Calculated properties

With ωB97M-V/SMD//B3LYP-D4, we obtain for the first transition state for Sc-N bond cleavage by HF with H3O⁺ in the ScN cluster model ScF2(H2O)-NHSc(OH)2(H2O) in water (3 further explicit waters, etchant at 1 mol/L, its parts already together, a path on which the metal first binds the new group; at this point: Sc-F forms) a Sc-N Wiberg bond order (bond to the leaving group) of 0.49, an intrinsic atomic orbital charge on the central Sc of 1.50 e, an intrinsic atomic orbital charge on the leaving N of -1.00 e and a Sc-F Wiberg bond order (forming bond) of 0.07.

With ωB97M-V/SMD//B3LYP-D4, we obtain for the reaction intermediate for aqueous-phase cleavage of Sc-N in ScCl2(H2O)-NHSc(OH)2(H2O) by HF together with H3O⁺, as a cluster model of ScN (3 further explicit waters, etchant at 1 mol/L, its parts already together, a path on which the metal first binds the new group; at this point: with the bond whole and a new group other than water on the metal) a Sc-N Wiberg bond order (bond to the leaving group) of 0.47, an intrinsic atomic orbital charge on the central Sc of 1.20 e, an intrinsic atomic orbital charge on the leaving N of -0.99 e and a Sc-F Wiberg bond order (new bond) of 0.52.

Calculations on the second transition state in the aqueous cleavage of the Sc-N bond of Sc(OH)F(H2O)-NHSc(OH)2(H2O) (a cluster model of ScN) by H2O2 (keeping its O-O bond) (3 further explicit waters, etchant at 1 mol/L, a path on which the metal first binds the new group; at this point: Sc-N breaks and H transfer) with ωB97M-V/SMD//B3LYP-D4 yield a Sc-N Wiberg bond order (bond to the leaving group) of 0.13, an intrinsic atomic orbital charge on the central Sc of 1.43 e and an intrinsic atomic orbital charge on the leaving N of -1.00 e.

Calculations on the second transition state of Sc-N bond breaking during aqueous etching of ScN with HF (modeled by the ScF2(H2O)-NHSc(OH)2(H2O) cluster) (3 further explicit waters, etchant at 1 mol/L, a path on which the metal first binds the new group; at this point: Sc-N breaks and H transfer) with ωB97M-V/SMD//B3LYP-D4 yield a Sc-N Wiberg bond order (bond to the leaving group) of 0.12, an intrinsic atomic orbital charge on the central Sc of 1.47 e and an intrinsic atomic orbital charge on the leaving N of -1.01 e.

With ωB97M-V/SMD//B3LYP-D4, we obtain for the second transition state of Sc-N bond breaking during aqueous etching of ScN with HCl (modeled by the ScF2(H2O)-NHSc(OH)2(H2O) cluster) (3 further explicit waters, etchant at 1 mol/L, its parts already together, a path on which the metal first binds the new group; at this point: Sc-N breaks and H transfer) a Sc-N Wiberg bond order (bond to the leaving group) of 0.12, an intrinsic atomic orbital charge on the central Sc of 1.35 e and an intrinsic atomic orbital charge on the leaving N of -1.01 e.